Simulation summary

- 2-dimethylaminoethanol adsorbed on α-cristobalite SiO2(101) with 4.9 single silanols per nm², adsorbed as the whole molecule, 0.61 per square nanometre: RPBE-D3//r2SCAN+rVV10 (remark: the same calculation in r2SCAN+rVV10 missed its lab check) adsorption energy (negative if bound) -1.05 eV